Task: estimate the r2SCAN+rVV10 result for Mn_Al (13-fold site) in Fe3Al2Si3 [P-1] (on 1 of 8 sublattice sites) (remark: doubtful).
Answer: calculated occupied-unoccupied gap 0.000 eV

Task: estimate the MS-PBEl result for P substituting for Te (next to 1 Ca and 5 La) in CaLa4Te5 [I4/m] (1 in 15) (remark: doubtful: it includes the strain energy of another functional's geometry).
Answer: substitution energy E_sub -0.29 eV

Q: What does r2SCAN meta-GGA give for RbAuS2 [P4/mbm]?
A: The formation enthalpy is -0.72 eV atom⁻¹.

Task: estimate the HISS result for Hf2N2Se [P63/mmc].
Answer: calculated VBM–CBM gap 1.88 eV

Task: estimate the HISS result for BeAg2I4 (101) [I-42m] (thickness t = 16.7 Å).
Answer: valence band maximum below the vacuum level 7.11 eV

Q: What does r2SCAN meta-GGA give for the (001) surface of lacunar spinel V4GeSe8 [F-43m] (10.0 Å film) (remark: doubtful)?
A: The WF is 4.66 eV.

Task: estimate the PBEsol0 result for cubic stannic oxide [Pa-3].
Answer: calculated largest Eg near the Fermi energy 3.183 eV and calculated occupied-unoccupied gap 3.183 eV
Measurements on SnO2 (rutile, P42/mnm) find a band gap of 3.7 eV (0 K).

Q: What does r2SCAN+SOC give for neutral V_Pt in LaPtCu4 [F-43m] (24 atoms per supercell, pure elements as reference)?
A: The defect formation energy is 1.92 eV.